DFT results

Ir₅Fe (space group Cm) / DFT-r2SCAN / mean Bader charge on iron atoms 0.83 e / mean Bader charge on iridium atoms -0.17 e